Calculations on the reaction SiH2Cl2(g) → SiHCl2* + H* (dissociative adsorption) at the two atoms of one dimer (bare Si and bare Si) on otherwise Cl-covered Si(001)-2×1 (2.36 nm² cell) with HSE06-D3(BJ)//r2SCAN+rVV10 (remark: not checked against measurements) yield an E_ads of the unreacted molecule (negative = bound) of -0.83 eV and a reaction energy relative to the separated reactants of -2.45 eV.
With HSE06-D3(BJ)//r2SCAN+rVV10 with a ωB97M-V cluster correction, we obtain for the etch step (*O)2(*S)SiF + CH3F(g) → (*O)2SiF2 + *S(CH3) (CH3F breaking the Si-S back bond; S in place of one of the site's O neighbours) on α-cristobalite SiO2(101) with 4.9 single silanols per nm² (1.63 nm² cell) (remark: not checked against measurements) an adsorption energy ΔE_ads of the unreacted species (more negative = more strongly bound) of -0.38 eV.